Task: estimate the transition-state theory with Eckart tunneling on r2SCAN-D4//ωB97X-D3(BJ) result for the gas-phase reaction SiCl(CH3)3 + C6H5OH → Si(CH3)3(OC6H5) + HCl (second reactant: a molecular model of a phenolic hydroxyl; surface modeled: an oxidised carbon mask, or a resist) (remark: not checked against measurements).
Answer: log10(k∞/cm³ molecule⁻¹ s⁻¹) at 100 °C -31.0, log10(k∞/cm³ molecule⁻¹ s⁻¹) at 200 °C -27.8, log10(k∞/cm³ molecule⁻¹ s⁻¹) at 300 °C -25.7 and log10(k∞/cm³ molecule⁻¹ s⁻¹) at 400 °C -24.2

Task: estimate the transition-state theory with Eckart tunneling on CCSD(T)//ωB97X-D3(BJ) result for the exchange reaction ZrCl₄(g) + SiH(CH₃)₃(g) → ZrHCl₃(g) + SiCl(CH₃)₃(g) (remark: not checked against measurements; its basis overbinds saddles with such heavy atoms, so the barrier is probably too low).
Answer: log10(k∞/cm³ molecule⁻¹ s⁻¹) at 100 °C -28.1, log10(k∞/cm³ molecule⁻¹ s⁻¹) at 200 °C -25.2, log10(k∞/cm³ molecule⁻¹ s⁻¹) at 300 °C -23.4 and log10(k∞/cm³ molecule⁻¹ s⁻¹) at 400 °C -22.0

Q: What does transition-state theory with Eckart tunneling on ωB97M-V//ωB97X-D3(BJ) give for the gas-phase reaction HfI4 + Si(OCH3)(OSiH3)3 → Hf(OSi(OSiH3)3)I3 + CH3I (second reactant: a molecular model of a methoxy group; surface modeled: silica) (remark: not checked against measurements; another of the model's groups binds in the highest saddle, which may lie too low)?
A: The log10(k∞/cm³ molecule⁻¹ s⁻¹) at 100 °C is -33.5, the log10(k∞/cm³ molecule⁻¹ s⁻¹) at 200 °C is -30.0, the log10(k∞/cm³ molecule⁻¹ s⁻¹) at 300 °C is -27.6 and the log10(k∞/cm³ molecule⁻¹ s⁻¹) at 400 °C is -25.9.

Task: estimate the transition-state theory with Eckart tunneling on ωB97M-V//ωB97X-D3(BJ) result for the gas-phase exchange reaction of copper acetylacetonate, Cu(acac)2, with AlH₃ yielding CuH(acac) and AlH₂(acac) (acac: acetylacetonate) (remark: not checked against measurements; in ωB97M-V at 300 °C it's limited by collisions, so only an upper bound; a far lower saddle may exist; overstated, as the saddle lies below the reactants).
Answer: log10(k∞/cm³ molecule⁻¹ s⁻¹) at 100 °C -9.4, log10(k∞/cm³ molecule⁻¹ s⁻¹) at 200 °C -9.3, log10(k∞/cm³ molecule⁻¹ s⁻¹) at 300 °C -9.3 and log10(k∞/cm³ molecule⁻¹ s⁻¹) at 400 °C -9.2